Calculated properties

S₂Sb in C2/m, point defect Te_S (site 1 of 4), 4.17% Te-doped
functional: HSE06+D3
calculated widest gap near the Fermi level: 1.704 eV
calculated gap between filled and empty levels: 1.704 eV

geikielite (MgO₃Ti), point defect Sn_Mg, 1 out of 8
functional: HSE06
calculated widest gap near the Fermi level: 2.951 eV
calculated gap between filled and empty levels: 2.245 eV
observed: undoped MgO3Ti (R-3): band gap 3.7 eV (298 K)